| Compound | Space group | Case | Theory | Remark | Result |
|---|---|---|---|---|---|
| rhombohedral CuNO3 (copper(I) nitrate) | #167 | - | DFT-HSE06 | - | calculated band-gap energy 1.5 eV |
| Mg2Co3Ga | R-3m | +2% biaxial strain in the (0001) plane, other dimensions held | AM05 | - | density of states within about 0.2 eV of the Fermi energy 0.991 states/eV per atom; spin polarization near EF -58.46 %; largest local magnetic moment (spin contribution) 1.342 μB |
| tetragonal Rb2HfBrI5 | #107 | with the lattice vectors of Cs2HfBrI5 | DFT-r2SCAN | - | calculated minimum direct band gap 2.509 eV |
| trigonal NbPd2P2 | #164 | - | M11-L | - | density of states within about 0.2 eV of the Fermi energy 0.556 states/eV per atom |
| In4GaP4Bi | Imm2 | - | DFT-r2SCAN | - | E_form -0.3 eV/atom |
| rhombohedral LuScB2O6 | #148 | uniaxially strained by +1% along [0001] | CAM-B3LYP | - | lowest zone-center optical phonon frequency (negative if imaginary) 141.8 cm^-1 |
| cubic FeGaPb | #216 | - | vdW-DF-cx | not the ground state | elastic stiffness constant C12 46.56 GPa; elastic stiffness constant C44 18.61 GPa; largest local magnetic moment (spin contribution) 2.187 μB; Poisson's ratio from the Hill-averaged bulk and shear moduli 0.347; vL (polycrystal) 3.273 km/s; shear sound speed (polycrystalline) 1.586 km/s |
| monoclinic La6SbAs3Se2 | #5 | - | DFT-PBEsol | - | bulk elastic modulus 71 GPa |
| IrNiSn4 | P4/mmm | - | DFT-PBEsol | - | elastic stiffness constant C33 176.0 GPa; elastic stiffness constant C44 39.34 GPa; Poisson's ratio from the Hill-averaged bulk and shear moduli 0.336; vL (polycrystal) 4.112 km/s; shear sound speed (polycrystalline) 2.042 km/s; θD from elastic constants 249.2 K |
| Pb2HfTiSe6 | P-1 | - | DFT-r2SCAN | - | volume 27 Å3/atom |
| tetragonal V2PdCu | #123 | - | DFT-r2SCAN | - | density of states within about 0.2 eV of the Fermi energy 1.009 states/eV per atom; avg. Fermi velocity vF 3.278 10⁵ m/s; orientationally averaged unscreened plasma frequency 4.965 eV; basal-plane Drude plasma energy ħω_p 5.367 eV; Drude ħω_p (c-axis component) 4.040 eV; ⟨ρλ⟩ (orientational average) 8.085 10⁻¹⁶ Ω m² |
| Ta2W2Mo | I4mm | - | DFT-r2SCAN | - | density of states within about 0.2 eV of the Fermi energy 0.493 states/eV per atom |
| CdZn2Ga | P4/mmm | - | DFT-PBEsol | - | orientationally averaged unscreened plasma frequency 9.007 eV; basal-plane Drude plasma energy ħω_p 9.932 eV; Drude ħω_p (c-axis component) 6.787 eV; ⟨ρλ⟩ (orientational average) 8.502 10⁻¹⁶ Ω m²; in-plane ρλ product 7.284 10⁻¹⁶ Ω m²; ρλ along the c-axis 12.78 10⁻¹⁶ Ω m² |
| orthorhombic Ga3AlPAs3 | #25 | - | PET-OMAD-S (machine-learned potential) | - | volume 22 Å3/atom |
| cubic VRu2Cd | #225 | under 10 GPa pressure | DFT-HSE06 | without LO-TO splitting | highest optical phonon frequency at Γ 249 cm^-1 |
| trigonal TiPtS2Se2 | #164 | - | rVV10 | without LO-TO splitting | highest optical phonon frequency at Γ 316 cm^-1 |